Crystal	Space group	Case	Method	Remark	Result
cubic diamond (C)	-	substitutional Pd atom, charge 0, spin 1, about C3v symmetry, nucleus: C with 4 C at 1.52 to 1.55 Å, 3.93 Å from the atom with the most spin, mean of 6 alike	PBEsol on HSE06 geometries	-	carbon-13 contact hyperfine coupling 17.8 MHz; dipolar part of the ¹³C hyperfine interaction, (A∥ − A$_{iso}$)/2 1.87 MHz; ∫(ρ↑ − ρ↓) dV over the atom's Voronoi cell 0.031 electrons
baddeleyite-type HfO$_2$	-	C replacing O next to Sc replacing Hf, charge +1, spin 1, on the O site with 3 Hf at a mean 2.08 Å, about C1 symmetry, nucleus: C with 1 O at 1.32 Å, 1 Sc at 2.31 Å and 2 Hf at 2.45 to 2.46 Å, part of the defect and with the most spin	PBEsol on HSE06 geometries	the ground state is unsure	carbon-13 contact hyperfine coupling 41.4 MHz; dipolar part of the ¹³C hyperfine interaction, (A∥ − A$_{iso}$)/2 -27.4 MHz; ∫(ρ↑ − ρ↓) dV over the atom's Voronoi cell 1.108 electrons
4H-SiC	-	Ge replacing Si next to vanadium replacing Si, 4H polytype, charge 0, spin 1/2, on the hexagonal site of Si and the quasi-cubic site of Si, about Cs symmetry, nucleus: C with 2 Si at 1.86 Å, 1 Ge at 1.96 Å and 1 V at 1.98 Å, 1.98 Å from the atom with the most spin	r²SCAN on HSE06 geometries	in a test radical the isotropic part was over 25% off the all-electron value	carbon-13 contact hyperfine coupling -18.0 MHz; dipolar part of the ¹³C hyperfine interaction, (A∥ − A$_{iso}$)/2 -1.26 MHz
h-BN	P63/mmc	Be on B's site next to C on N's site, at the measured lattice, charge +1, spin 1/2, about Cs symmetry, nucleus: C with 2 B at 1.53 Å and 1 Be at 1.75 Å, part of the defect, 2.59 Å from the atom with the most spin	PBEsol on HSE06 geometries	-	carbon-13 contact hyperfine coupling 5.53 MHz; dipolar part of the ¹³C hyperfine interaction, (A∥ − A$_{iso}$)/2 -11.4 MHz; ∫(ρ↑ − ρ↓) dV over the atom's Voronoi cell -0.042 electrons
alpha-quartz SiO2	P3221	C on O's site next to interstitial Cu, charge +2, spin 1/2, about C1 symmetry, nucleus: C with 2 Si at 1.84 to 1.85 Å and 1 Cu at 2.11 Å, part of the defect and with the most spin	DFT-HSE06	may be spin-contaminated	carbon-13 contact hyperfine coupling 94.5 MHz; dipolar part of the ¹³C hyperfine interaction, (A∥ − A$_{iso}$)/2 -59.9 MHz; ∫(ρ↑ − ρ↓) dV over the atom's Voronoi cell 1.294 electrons; net s-electron spin within the atom's projector augmented-wave sphere 0.037 electrons; integrated p spin density inside the atomic PAW sphere 0.639 electrons
baddeleyite (ZrO$_2$)	-	C replacing O next to Sc replacing Zr, charge 0, spin 1/2, on the O site with 3 Zr at a mean 2.09 Å, about C1 symmetry, nucleus: C with 1 O at 1.41 Å, 3 Zr at 2.22 to 2.81 Å and 1 Sc at 2.30 Å, part of the defect and with the most spin	r²SCAN on HSE06 geometries	this charge is never the stable one; in a test radical the isotropic part was over 25% off the all-electron value	carbon-13 contact hyperfine coupling 130 MHz; dipolar part of the ¹³C hyperfine interaction, (A∥ − A$_{iso}$)/2 60.8 MHz